{"formula": "SnNi3C", "sg": "#221", "case": "compare: mixture", "xc": "BEEF-vdW", "DFT formation energy E_form (BEEF-vdW) [eV/atom]": 0.074, "BEEF-vdW ensemble standard deviation of the formation energy [eV/atom]": 0.115, "reaction energy for formation from competing phases with the BEEF-vdW functional [meV per atom]": 189, "ensemble error estimate for the energy with respect to the mixture of competing phases [meV per atom]": 68, "fraction of ensemble samples in which its formation from the competing phases is energetically favourable [%]": 0.0}
{"formula": "NiTi2P2", "sg": "#31", "case": "compare: mixture", "xc": "BEEF-vdW", "DFT formation energy E_form (BEEF-vdW) [eV/atom]": -1.041, "BEEF-vdW ensemble standard deviation of the formation energy [eV/atom]": 0.123, "ensemble error estimate for the energy with respect to the mixture of competing phases [meV per atom]": 27, "fraction of ensemble samples in which its formation from the competing phases is energetically favourable [%]": 2}
{"formula": "Ir2V", "sg": "#62", "case": "compare: mixture", "xc": "BEEF-vdW", "DFT formation energy E_form (BEEF-vdW) [eV/atom]": -0.450, "BEEF-vdW ensemble standard deviation of the formation energy [eV/atom]": 0.067, "ensemble error estimate for the energy with respect to the mixture of competing phases [meV per atom]": 6, "fraction of ensemble samples in which its formation from the competing phases is energetically favourable [%]": 0.0}
{"formula": "AlGeSbO6", "sg": "#149", "case": "compare: structure", "xc": "BEEF-vdW", "DFT formation energy E_form (BEEF-vdW) [eV/atom]": -1.838, "BEEF-vdW ensemble standard deviation of the formation energy [eV/atom]": 0.225, "standard deviation σ of ΔE vs. the lower-energy crystal structure in the trial report [meV per atom]": 10, "percentage of ensemble members favoring it over the trial's reported lower-energy structure [%]": 0.0}
{"formula": "CoVTaB5", "sg": "#63", "case": "compare: mixture", "xc": "BEEF-vdW", "DFT formation energy E_form (BEEF-vdW) [eV/atom]": -0.592, "BEEF-vdW ensemble standard deviation of the formation energy [eV/atom]": 0.113, "ensemble error estimate for the energy with respect to the mixture of competing phases [meV per atom]": 19, "fraction of ensemble samples in which its formation from the competing phases is energetically favourable [%]": 1}
{"formula": "Pb6PrLi", "sg": "#225", "case": "compare: mixture", "xc": "BEEF-vdW", "DFT formation energy E_form (BEEF-vdW) [eV/atom]": -0.204, "BEEF-vdW ensemble standard deviation of the formation energy [eV/atom]": 0.071, "ensemble error estimate for the energy with respect to the mixture of competing phases [meV per atom]": 12, "fraction of ensemble samples in which its formation from the competing phases is energetically favourable [%]": 1}
{"formula": "Zr2CAs", "sg": "#194", "case": "compare: mixture", "xc": "BEEF-vdW", "DFT formation energy E_form (BEEF-vdW) [eV/atom]": -0.959, "BEEF-vdW ensemble standard deviation of the formation energy [eV/atom]": 0.176, "ensemble error estimate for the energy with respect to the mixture of competing phases [meV per atom]": 17, "fraction of ensemble samples in which its formation from the competing phases is energetically favourable [%]": 15}
{"formula": "BeB7", "sg": "#8", "case": "compare: mixture", "xc": "BEEF-vdW", "DFT formation energy E_form (BEEF-vdW) [eV/atom]": -0.081, "BEEF-vdW ensemble standard deviation of the formation energy [eV/atom]": 0.027, "ensemble error estimate for the energy with respect to the mixture of competing phases [meV per atom]": 12, "fraction of ensemble samples in which its formation from the competing phases is energetically favourable [%]": 100}